Crystal, Space group, Case, expt., Method, Remark, Calculated energy band gap [eV]
chalcopyrite GaCuSe2, -, -, band gap 1.68 eV (chalcopyrite), PBEsol+U, -, 0.51
tetragonal VBiPb2O6, P4/mmm, -, -, DFT-HSE06, not the ground state, 0.00
orthorhombic Ga3InN3Sb, Pmm2, "uniaxial ε_[100] = +1.6%, ε⊥ = 0", -, DFT-r2SCAN, -, 0.00
alpha-quartz SiO2, P3121, ε_biax = -0.5% in the (0001) plane, "unstrained SiO2 (quartz, P3121): band gap 9.0 eV (approximate)", DFT-HSE06, -, 7.46